{"formula": "cubic Mn23Th6", "sg": "Fm-3m", "xc": "r2SCAN meta-GGA", "net magnetic moment [μB/atom]": 1.0}